First-principles data

LDA predicts that a free-standing 2D crystal of monoclinic MnGeS₄ (C2/m) (1L) has a N(E) within ~0.2 eV of EF of 0.262 states/eV per atom, a spin polarization around the Fermi energy of 6.95 % and a maximum local spin moment of 2.614 Bohr magnetons.
HSE predicts that a (110)-oriented film of CaYPt₂ (film thickness ~10 Å, plane indexed on the ordered lattice, Cd replacing the outermost Ca atoms) (remark: doubtful) has a N(E) within ~0.2 eV of EF of 0.394 states/eV per atom.
HSE gives the (10-11) surface of AgIn12Bi6 (R-3) (16.2 Å film) a N(E) within ~0.2 eV of EF of 0.396 states/eV per atom.
GGA-PBEsol predicts that a (100)-oriented film of CaCo₂P₂ (film thickness ~8 Å, plane indexed on the ordered lattice, Ba replacing the outermost Ca atoms) has a N(E) within ~0.2 eV of EF of 0.765 states/eV per atom.
HSE gives monoclinic PdAgF₄(001) (P2₁/c) (8.4-Å-thick slab) (remark: doubtful: a missing or small moment may come from starting with too little spin, or none) a N(E) within ~0.2 eV of EF of 0.430 states/eV per atom.
MVS gives the (100) surface of Pd5Au (C2/m) (6.8 Å film) a N(E) within ~0.2 eV of EF of 2.118 states/eV per atom.
optB88-vdW predicts that tetragonal SrMgZnGa₂(100) (I4̄m2) (6.5-Å-thick slab) has a N(E) within ~0.2 eV of EF of 0.619 states/eV per atom.
HSEsol gives orthorhombic WMo₄Ge₁₀(010) (Fmmm) (8.2-Å-thick slab) a N(E) within ~0.2 eV of EF of 0.381 states/eV per atom.
HSE gives monoclinic Au₃InAl(010) (P2₁/m) (8.5-Å-thick slab) (remark: doubtful) a N(E) within ~0.2 eV of EF of 0.233 states/eV per atom.
HSE gives the (100) surface of MgLaPd2Zn (I-4m2) (4.0 Å film) (remark: doubtful) a N(E) within ~0.2 eV of EF of 0.377 states/eV per atom.
HSE03+SOC predicts that rhombohedral BaPdGe₂(112̄0) (R3̄m) (8.6-Å-thick slab) (remark: doubtful) has a N(E) within ~0.2 eV of EF of 0.456 states/eV per atom.
r²SCAN gives hcp calcium metal(0001) (16.0-Å-thick slab) a N(E) within ~0.2 eV of EF of 1.259 states/eV per atom.
HSE predicts that tetragonal La₂RhAl₄Ge₂(100) (I4/mmm) (6.4-Å-thick slab) has a N(E) within ~0.2 eV of EF of 0.397 states/eV per atom.
HSE predicts that the (11-20) surface of IrAg2CuAl4 (P3m1) (4.2 Å film) has a N(E) within ~0.2 eV of EF of 0.409 states/eV per atom.
BEEF-vdW gives cubic MnCo₂Al (Fm3̄m) a N(E) within ~0.2 eV of EF of 0.511 states/eV per atom, an average electron speed at the Fermi level of 1.559 10⁵ m/s, a spin polarization around the Fermi energy of 79.18 % and a maximum local spin moment of 2.643 Bohr magnetons.
r2SCAN+rVV10 gives tetragonal MgHf₂Ni₂(100) (P4/mbm) (10.8-Å-thick slab) a N(E) within ~0.2 eV of EF of 0.757 states/eV per atom.